Simulation summary

1T-HfS2 in P-3m1, Er-on-Hf substitution, substituted fraction x = 1/9; PET-OMat-S+D3(BJ) (machine-learned potential); substitution energy: 0.29 eV
Zr3Nb3Pt2 in R32; SCAN (remark: doubtful: it includes the strain energy of another functional's geometry); energy of mixing from Nb3Pt and Zr3Pt in the Pm-3n structure: -13.02 meV/atom
CuAgAuPd in P4mm, Zn-on-Au substitution, substituted fraction x = 1/8; hybrid DFT (HSE06) (remark: doubtful: it includes the strain energy of another functional's geometry); substitution energy: -0.15 eV
CuAgYLa, (110) film, approx. thickness 8 Å, Zn instead of the outermost Ag; hybrid DFT (HSE06); work function: 3.14 eV
KSrBr3 in Cmcm; hybrid DFT (HSE06); calculated band gap: 5.50 eV
HgRa2As2 in P4/mbm, Se-on-As substitution, substituted fraction x = 1/12; DFT (r2SCAN); lattice constant a: 8.653 Å; lattice constant c: 4.628 Å; mean distance from the doped site to its nearest neighbour: 2.477 Å; change in volume per atom: 0.081 %
Ta5TiC3 in R3, neutral O interstitial, 36-atom simulation cell, with respect to the elemental phases; TM (remark: doubtful: it includes the strain energy of another functional's geometry); formation energy: -3.15 eV
delta′-Ti2N in I41/amd; DFT-PBEsol; density of states within about 0.4 eV of the Fermi level: 0.471 states/eV per atom
FeMnS3(010) slab in P21/m, 4.8 Å thick film; DFT (LDA) (remark: doubtful); calculated band gap: 0.00 eV
ordered Ta0.5Nb0.5W0.5Mo0.5(110) slab in P4mm, 9.0 Å thick film; hybrid DFT (HSE06) (remark: doubtful: it includes the strain energy of another functional's geometry); surface energy: 3.00 J/m²
ZnRu3Mn3P4 in P-6m2, B-on-P substitution (9-fold site), substituted fraction x = 1/12; MACE-MPA-0 (machine-learned potential); substitution energy: 1.19 eV
HfS(100) slab in I41md, 11.8 Å thick film; DFT (LDA); ionization energy: 4.21 eV